DFT results

Formula, Symmetry, Functional, Colour CIELAB (L*), Colour CIELAB (a*), Colour CIELAB (b*), Colour CIELAB (C*)
Sc6IrP2, P-62m, r²SCAN, 70, 9, 10, 14